Calculated properties

Ga5ScN6 (space group R3) (on the lattice of Ga5AlN6) was studied in r2SCAN (remark: without LO-TO splitting), where its top zone-centre optical mode equals 746 cm^-1.